First-principles data

Calculations on the 2D heterostructure ZrSeS/GaSe with r2SCAN+rVV10 with HSE06 band edges yield an electron barrier from the lower sheet into the upper of -1.48 eV.
With r2SCAN+rVV10 with HSE06 band edges, we obtain for the 2D heterostructure HfS$_3$/PtSTe an electron barrier from the lower sheet into the upper of -0.836 eV.